PtCu3Al (Imm2), +3.38% shear strain between [001] and [100] by HSE06 => density of states within about 0.2 eV of the Fermi level 0.252 states/eV per atom, energy relative to the unstrained cell 1.982 meV/atom, shear stress 1.456 GPa
rhombohedral Ru5W2 (R-3m, #166) by PET-OMAD-S (machine-learned potential) => lowest optical phonon at the zone centre (negative if imaginary) 52.86 cm⁻¹
trigonal Cu2LaLuO4 (P-3m1, #164) by GAM => electron effective mass 0.85 m_e
Pt4Zn3Al (I4/mmm) by r²SCAN => volume 14.2 Å³/atom